compound  space group  case  theory  result
In3Al2P4Sb  P1  on the lattice of In3Al2As4Sb  PET-OMAD-S (machine-learned potential)  lowest zone-centre optic mode frequency (negative when imaginary) 57.79 cm-1
Bi2Se2Te  -  sheet, biaxially strained in plane by -0.8%  CHGNet 0.3.0 (machine-learned potential)  lowest zone-centre optic mode frequency (negative when imaginary) 11.06 cm-1
hcp iridium  No. 194  P = 5 GPa  MEAM (force field)  lowest zone-centre optic mode frequency (negative when imaginary) 146.8 cm-1
ordered In0.75Ga0.25P  No. 38  -  DFT (PBEsol)  lowest zone-centre optic mode frequency (negative when imaginary) 51.43 cm-1
Li2CuAs  No. 225  -  PBE+D4  lowest zone-centre optic mode frequency (negative when imaginary) 76.04 cm-1
niobium phosphide  No. 109  uniaxially strained by -3% along [110]  WC  lowest zone-centre optic mode frequency (negative when imaginary) 185.8 cm-1
divanadium nitride  No. 141  -  DFT-LDA  lowest zone-centre optic mode frequency (negative when imaginary) 177.3 cm-1
MgZn5Se6  Pmm2  -  DFT (PBEsol)  lowest zone-centre optic mode frequency (negative when imaginary) 50.92 cm-1; average high-frequency dielectric constant 6.908; isotropically averaged refractive index n(λ → ∞) 2.628
Ti2VC3  No. 71  -  GFN1-xTB (tight binding)  lowest zone-centre optic mode frequency (negative when imaginary) 228.9 cm-1
HfWMo2N4  No. 10  -  PET-OMat-S (machine-learned potential)  lowest zone-centre optic mode frequency (negative when imaginary) -126.6 cm-1
In2CN  No. 166  -  MACE-MPA-0 (machine-learned potential)  lowest zone-centre optic mode frequency (negative when imaginary) 45.55 cm-1
hexagonal close-packed titanium  -  -  DFT-LDA  lowest zone-centre optic mode frequency (negative when imaginary) 100.8 cm-1
Zn3Hg3Se2Te4  No. 156  -  PET-MAD-S 1.6 (machine-learned potential)  lowest zone-centre optic mode frequency (negative when imaginary) 17.41 cm-1
tin diselenide  -  sheet  PET-OMat-S (machine-learned potential)  lowest zone-centre optic mode frequency (negative when imaginary) 103.7 cm-1
BaInBO3F2  P-62c  -  DFT (PBEsol)  lowest zone-centre optic mode frequency (negative when imaginary) 66.47 cm-1
Ti2Ta2VN5  No. 107  -  PET-OMat-S (machine-learned potential)  lowest zone-centre optic mode frequency (negative when imaginary) 67.18 cm-1